DFT results

Task: estimate the DFT-r2SCAN result for ordered Sn0.875Ge0.125O2 [Immm, orthorhombic].
Answer: volumetric mass density 6.84 g/cm³, E_compound − E_competing phases 20 meV/atom and atomization energy per atom 4.85 eV/atom

Task: estimate the r2SCAN+rVV10 result for SnMg30Se32 [Amm2, orthorhombic].
Answer: magnetization M 0.0 μ_B/atom

Task: estimate the the study of a defect (r2SCAN, against HSE06's band edges) result for Au in an interstitial position in TiAlAc2O5N [I4mm, tetragonal].
Answer: ΔHf of the defect at EF = E_VBM + Eg/2 in its most favorable growth limit 8.12 eV and formation energy of interstitial Au at mid-gap, referenced to elemental Au 8.00 eV

Q: What does DFT-r2SCAN give for the (10-13) facet of NiZr2P2 [P63/mmc, hexagonal] (spin polarization neglected)?
A: The electron work function is 4.2 eV.

Q: What does the study of doping limits (r2SCAN, against HSE06's band edges) give for potassium bismuthate [P-31c, trigonal]?
A: The n-type dopability limit below the conduction-band minimum (CBM) is -1.26 eV and the p-type doping limit relative to the valence band maximum is 2.10 eV.

Task: estimate the rev-vdW-DF2 result for Tl2SrO2 [P63mc].
Answer: heat of formation -1.6 eV/atom

Task: estimate the DFT-r2SCAN result for Ga25TlSbAs25 [R3, rhombohedral].
Answer: high-frequency relative permittivity used in polaron modelling 12.24, ε_static (polaron model input) 14.4 and mean LO-phonon energy ELO 32 meV

Q: What does r2SCAN+rVV10 give for Mg3Cd3Te2Se4 [P-4m2]?
A: The magnetization M is 0.0 μ_B/atom.